Calculated properties

## amorphous In-Ga-Zn oxide (In:Ga:Zn = 3:1:2), Zn atom (bonded to 5 O; 3.12 Å from the defect) at interstitial H (charge -1; as H on metal; nearest metals Zn at 1.6 Å, In at 2.1 Å, Zn at 2.6 Å, Zn at 2.7 Å and Zn at 3.1 Å)
DFT (r2SCAN) results
remark: not checked against measurements; a learned potential made the glass; usually not the lowest form at this charge; without the cell's charged background, about 0.2 eV higher per unit of positive charge; with the core hole its sign may differ
initial-state Zn 1s core-level shift (CLS) from the mean Zn binding energy in the defect-free film: -0.03 eV
initial-state Zn 1s core-level binding energy shift relative to the same atom in the defect-free structure: 0.14 eV

## amorphous-phase InGaZnO4, O atom (bonded to 1 In, 1 Ga and 2 Zn at 2.03 to 2.12 Å), pristine, quenched model 2
DFT (r2SCAN) results
remark: such values missed their lab check; a learned potential made the glass
¹⁷O quadrupole coupling C_Q (eQV_zz/h): -2.08 MHz
electric field gradient asymmetry parameter: 0.59

## methylated a-SiO2 representing SiOCH, with surface densities of 2.8 nm⁻² for Si-CH3 and 1.4 nm⁻² for OH, reaction OH* + Hthd → thd* + H2O (Hthd = 2,2,6,6-tetramethyl-3,5-heptanedione (enol)), 1.45 nm² supercell
r2SCAN+rVV10 results
remark: this method missed its lab check on barriers; a higher saddle may lie on the way; one patch of a glass that a learned potential made; the slab may have a lower form
activation barrier from the adsorbed state: 1.85 eV
saddle-point energy relative to the isolated reactants: 0.77 eV

## bare Mo(110), surface Mo atom (bonded to 10 Mo, and to O of the adsorbate; 0.1 Å above the adsorbate-free surface's top heavy atom; one of 2 alike) beside intact adsorbed tricarbonyl(2,3-dimethylbutadiene)ruthenium, coverage 0.89 per nm²
r2SCAN+rVV10 results
remark: at best metastable, as a reacted form is lower
minimum Mo–Mo bond length: 2.66 Å
Mo-Mo bond length (max): 3.23 Å
Mo–O bond length to the adsorbate: 2.29 Å